A neutral Sn vacancy in SnRh5 (space group Cmmm) (supercell of 36 atoms, under rhodium-rich conditions) was studied in DFT-LDA (remark: doubtful: it includes the strain energy of another functional's geometry), where its formation energy equals 3.25 eV. Within DFT (r2SCAN), the neutral H interstitial in ordered In0.2Ga0.8N (space group Imm2) (30 atoms per supercell, pure elements as reference) is found to have a formation energy of 2.48 eV. A neutral O vacancy (next to 2 Ga and 1 Ta) in GaTaO4 (space group Pnc2) (24-atom cell, from the pure elements) was studied in GAM (remark: doubtful: it includes the strain energy of another functional's geometry), where its formation energy equals 4.35 eV. A neutral Si vacancy (next to 8 Mo and 2 P) in Mo10Si5P (space group C2) (32 atoms per supercell, pure elements as reference) was studied in DFT (r2SCAN), where its formation energy equals 1.33 eV. A neutral H interstitial in RbLiSnF6 (space group P312) (27-atom cell, from the pure elements) was studied in SevenNet-l3i5+D3(BJ) (machine-learned potential), where its formation energy equals 1.31 eV. Within rSCAN, a neutral Pd vacancy in Mg2Zr3Pd3 (space group P63/mcm) (32-atom cell, from the pure elements) (remark: doubtful: it includes the strain energy of another functional's geometry) is found to have a formation energy of 2.66 eV. A neutral Cu vacancy (site 1 of 2) in Cu3Ti5 (space group P4/mmm) (supercell of 32 atoms, under copper-rich conditions) was studied in PET-OMat-S (machine-learned potential), where its formation energy equals 1.43 eV. A neutral Pd antisite on the Ca site in Ni3PdCa2As4 (space group P-4m2) (30 atoms per supercell, pure elements as reference) was studied in DFT (PBEsol), where its formation energy equals 3.55 eV. Within SG4, a neutral N vacancy in InZr3N2 (space group P6_3/mmc) (36 atoms per supercell, pure elements as reference) (remark: doubtful: it includes the strain energy of another functional's geometry) is found to have a formation energy of 3.58 eV. Within DFT (PBEsol), a neutral Ir vacancy in IrYGe (space group Pnma) (24 atoms per supercell, pure elements as reference) is found to have a formation energy of 2.06 eV. A neutral Ti vacancy in Ni5TiAs (space group P4/mmm) (28 atoms per supercell, pure elements as reference) was studied in SevenNet-0 (machine-learned potential), where its formation energy equals 3.26 eV. Within rVV10, a neutral S vacancy (site 6 of 7) in Mo4S7Te (space group Cm) (24-atom cell, from the pure elements) is found to have a formation energy of 2.90 eV.